## Ag₅FS₂ (Cm)
DFT-r2SCAN results
average Bader charge of Ag: 0.43 e
average Bader charge of S: -0.69 e
average Bader charge of F: -0.77 e

## Hf₂TaZn (P4/mmm)
DFT-r2SCAN results
remark: metallic, and in good metals electrons carry most of the heat
Pugh's ratio B/G: 3.04
speed of sound (longitudinal): 3.81 km/s
transverse acoustic velocity: 1.82 km/s
average acoustic velocity: 2.05 km/s
Debye temperature: 228 K
minimum lattice thermal conductivity κ_min: 0.58 W m-1 K-1

## CuFePd (P2₁/m)
DFT-r2SCAN results
net magnetization: 1.10 μB/atom

## ClF₈Sb (P-1), antimony-121 Mössbauer spectra
r2SCAN+rVV10 results
⟨δ⟩ relative to InSb: 9.81 mm/s

## CsErI₆Sn (P312)
r2SCAN+rVV10 results
electric field gradient Vzz at Cs: -1.18 ×10²¹ V/m²
EFG asymmetry (Cs): 0.00
magnitude of e²qQ/h at the Cs site: 0.098 MHz
Cs NQR frequency ν_NQR (highest line): 0.021 MHz
electric field gradient Vzz at Sn: -0.63 ×10²¹ V/m²
EFG asymmetry (Sn): 0.00

## C₅Y₈ (C2/m)
DFT-r2SCAN results
minimum yttrium–carbon bond distance d_min: 2.37 angstrom

## RbTlTiO3 (Cmcm)
r2SCAN shifted to the HSE06 gap results
zero-frequency electronic refractive index: 1.99
high-frequency relative permittivity: 3.95
optical constant n at 589 nm: 2.05
double refraction at long wavelengths: 0.036
Δn at 589 nm: 0.036
νd: 22

## Ba₂PtSr₆ (Fm-3m)
DFT-r2SCAN results
minimum strontium–platinum bond distance d_min: 2.99 angstrom
minimum barium–strontium bond distance d_min: 4.37 angstrom

## AgBa₃ (Immm)
DFT-r2SCAN results
net magnetization: 0.14 μB/atom

## CuN₂SnTi₄ (P-6m2)
DFT-r2SCAN results
⟨V_Bader⟩(Ti): 9.9 Å³
⟨V_Bader⟩(Cu): 19.6 Å³
⟨V_Bader⟩(Sn): 24.0 Å³
⟨V_Bader⟩(N): 11.6 Å³

## C₃Sn₃Ta₄Zr₂ (C2/c)
DFT-r2SCAN results
calculated E_gap with SO coupling: 0.00 eV

## C₁₄H₁₁ClO₂ (P-1)
r2SCAN+rVV10 shifted to the HSE06 gap results
refractive index at 589 nm in a direction 4° from the b axis: 1.62
589 nm refractive index along an indicatrix axis inclined at 36° to a: 1.97
principal refractive index at 589 nm (axis inclined 38° to c): 2.16

## BMg₂O₅Sc (Pbam)
DFT-r2SCAN results
energy separation between the two highest valence bands: 0.00 eV

## CaCu4Al8 (I4/mmm)
DFT-r2SCAN results
abs. cross section per particle volume (small sphere in water, 400–700 nm): 7.8 μm²/μm³
abs. cross section per particle volume (small sphere in water, 700–1350 nm): 3.3 μm²/μm³

## GaSr₂Zn (P2₁/m)
DFT-r2SCAN results
electric field gradient Vzz at Zn: -7.77 ×10²¹ V/m²
EFG asymmetry (Zn): 0.96
magnitude of e²qQ/h at the Zn site: 22.9 MHz
Zn NQR frequency ν_NQR (highest line): 6.10 MHz
electric field gradient Vzz at Ga: 4.04 ×10²¹ V/m²
EFG asymmetry (Ga): 0.98

## ClHPa (R-3m)
r2SCAN+rVV10 results
E_form: -1.09 eV atom⁻¹

## CF4 (C2/c)
r2SCAN+rVV10 results
electric field gradient Vzz at C: -0.006 ×10²¹ V/m²
EFG asymmetry (C): 0.91

## GaKO₄Si (P31c)
DFT-r2SCAN results
electric field gradient Vzz at K: -1.67 ×10²¹ V/m²
EFG asymmetry (K): 0.00
magnitude of e²qQ/h at the K site: 2.44 MHz
K NQR frequency ν_NQR (highest line): 1.22 MHz
electric field gradient Vzz at Ga: 1.98 ×10²¹ V/m²
EFG asymmetry (Ga): 0.00

## Mg₂S₈Ti₃V (Cm)
DFT-r2SCAN results
E_form: -1.54 eV atom⁻¹

## Ga₂Mg₂Sr (I4/mmm)
DFT-r2SCAN results
shear modulus G: 31.3 GPa
E: 76.2 GPa
Poisson's coefficient ν: 0.22
crystal density: 3.81 g/cm^3
bulk modulus B: 44.7 GPa
A^U: 0.16

## Y5SbTe4 (I4/mmm)
r2SCAN+rVV10 results
worst-axis ρ0λ: 68.0 ×10⁻¹⁶ Ω m²

## BEuNaO₃ (C2/m)
DFT-r2SCAN results
electric field gradient Vzz at Eu: 6.98 ×10²¹ V/m²
EFG asymmetry (Eu): 0.73
magnitude of e²qQ/h at the Eu site: 152 MHz
Eu NQR frequency ν_NQR (highest line): 42.2 MHz
electric field gradient Vzz at B: 2.61 ×10²¹ V/m²
EFG asymmetry (B): 0.01

## Ca₃PdRh (Fmmm)
DFT-r2SCAN results
L* (CIELAB colour): 74
a* (CIELAB colour): 1
CIELAB yellow-blue coordinate b*: 0.00
C* value in CIELAB color space: 1

## Ir₂TiY₂ (C2/c)
DFT-r2SCAN results
worst-axis ρ0λ: 26.5 ×10⁻¹⁶ Ω m²